Calculated properties

According to r2SCAN+U+rVV10 shifted to the HSE06 gap, CsTiVBr6 (C2) has a refractive index at 589 nm at 7° to the c axis of 1.84, a refractive index along the b axis at 589 nm of 1.90 and a refractive index (589 nm, nearly ⊥ bc plane) of 1.95. According to r2SCAN shifted to the HSE06 gap, Mg1 O6 Te1 Zn2 (C2/c) has a refractive index n_a at 589 nm of 1.89, a refractive index along the b axis at 589 nm of 1.89 and a n(589 nm, E ⊥ ab) of 1.90. At the r2SCAN+U shifted to the HSE06 gap level, Ba1 Ni1 O5 Tb2 (Immm) shows a refractive index n_a at 589 nm of 2.06, a refractive index along the b axis at 589 nm of 2.05 and a refractive index n_c at 589 nm of 2.09. According to r2SCAN shifted to the HSE06 gap + SOC, Br1 Hg1 I1 O2 Pb2 (Cm) has an index of refraction at 589 nm almost perpendicular to the ab-plane of 2.50, a refractive index along the b axis at 589 nm of 2.60 and a refractive index n at 7° from [100] (λ = 589 nm) of 2.74. At the r2SCAN shifted to the HSE06 gap + SOC level, Al1 Bi1 Cl4 S1 (I-4) shows a RI at 589 nm (polarization ⊥ c) of 2.18 and a refractive index n_c at 589 nm of 2.21. At the r2SCAN+rVV10 shifted to the HSE06 gap level, C3H5N3O4S (P-1) shows a n (λ = 589 nm, E at 46° to b) of 1.51, a n (λ = 589 nm, E at 52° to b) of 1.71 and a refractive index n at 37° from [100] (λ = 589 nm) of 1.85. At the r2SCAN shifted to the HSE06 gap level, Gd1 H9 Re1 (P63/mmc) shows a RI at 589 nm (polarization ⊥ c) of 2.49 and a refractive index n_c at 589 nm of 0.56. At the r2SCAN+rVV10 shifted to the HSE06 gap level, Cs2 S1 Se1 Si1 Te1 (C2/m) shows a refractive index along the b axis at 589 nm of 1.99, a refractive index n at 50° from [100] (λ = 589 nm) of 2.14 and a refractive index at 589 nm at 14° to the c axis of 2.26. According to r2SCAN shifted to the HSE06 gap, Na2 Se3 Zr1 (C2/m) has a n(589 nm, E ⊥ ab) of 2.75, a refractive index along the b axis at 589 nm of 3.06 and a refractive index n_a at 589 nm of 3.11. At the r2SCAN+rVV10 shifted to the HSE06 gap level, hexagonal potassium bismuthide (P63/mmc) shows a RI at 589 nm (polarization ⊥ c) of 3.06 and a refractive index n_c at 589 nm of 2.67. According to r2SCAN+rVV10 shifted to the HSE06 gap, C22H42N4NiO6 (P-1) has a refractive index n at 7° from [100] (λ = 589 nm) of 1.59, a refractive index at 589 nm at 58° to the c axis of 1.62 and a refractive index at 589 nm at 35° to the c axis of 1.64. At the r2SCAN+rVV10 shifted to the HSE06 gap level, Hf1 S5 Y2 (Cmcm) shows a refractive index n_a at 589 nm of 2.48, a refractive index along the b axis at 589 nm of 2.53 and a refractive index n_c at 589 nm of 2.60. According to r2SCAN+rVV10 shifted to the HSE06 gap, Br2 I2 Pb1 Rb2 (I4/mmm) has a RI at 589 nm (polarization ⊥ c) of 2.11 and a refractive index n_c at 589 nm of 2.09. At the r2SCAN+rVV10 shifted to the HSE06 gap level, Ba2 Mg2 P3 (C2/m) shows a refractive index along the b axis at 589 nm of 3.18, a refractive index at 589 nm at 17° to the c axis of 3.27 and a refractive index n at 53° from [100] (λ = 589 nm) of 3.66. According to r2SCAN+U shifted to the HSE06 gap, Ca1 Cl6 Na1 U1 (P-31c) has a RI at 589 nm (polarization ⊥ c) of 1.76 and a refractive index n_c at 589 nm of 1.72. At the r2SCAN+rVV10 shifted to the HSE06 gap level, Cl2 Hg2 Sn1 (R-3m) shows a RI at 589 nm (polarization ⊥ c) of 2.91 and a refractive index n_c at 589 nm of 2.99. According to r2SCAN shifted to the HSE06 gap, Ca2 O6 Os1 (P42/mnm) has a RI at 589 nm (polarization ⊥ c) of 2.90 and a refractive index n_c at 589 nm of 2.73. According to r2SCAN+rVV10 shifted to the HSE06 gap, Ba2AmS6 (P42/nmc) has a RI at 589 nm (polarization ⊥ c) of 1.40 and a refractive index n_c at 589 nm of 2.09. According to r2SCAN+rVV10 shifted to the HSE06 gap, C16H11FO4 (P-1) has a n (λ = 589 nm, E at 41° to b) of 1.65, a refractive index at 589 nm at 20° to the c axis of 1.95 and a refractive index n at 36° from [100] (λ = 589 nm) of 2.22. At the r2SCAN+rVV10 shifted to the HSE06 gap level, RaSrCl4 (P4/mmm) shows a RI at 589 nm (polarization ⊥ c) of 1.71 and a refractive index n_c at 589 nm of 1.72. According to r2SCAN+U shifted to the HSE06 gap, MgCrF5 (P21/c) has a refractive index n_c at 589 nm of 1.48, a refractive index along a* (λ = 589 nm) of 1.49 and a refractive index along the b axis at 589 nm of 1.50. At the r2SCAN+rVV10 shifted to the HSE06 gap level, La1 Te3 Y1 (Cmcm) shows a refractive index n_a at 589 nm of 3.53, a refractive index along the b axis at 589 nm of 3.40 and a refractive index n_c at 589 nm of 3.42. According to r2SCAN+rVV10 shifted to the HSE06 gap, Br1 H1 O1 Sn1 (C2/m) has an index of refraction at 589 nm almost perpendicular to the ab-plane of 2.16, a refractive index along the b axis at 589 nm of 2.38 and a refractive index n at 6° from [100] (λ = 589 nm) of 2.67. According to r2SCAN+U+rVV10 shifted to the HSE06 gap, Br8 Fe2 Sn1 (C2/m) has a refractive index along the b axis at 589 nm of 2.13, a refractive index at 589 nm at 6° to the c axis of 3.00 and a refractive index (589 nm, nearly ⊥ bc plane) of 2.79.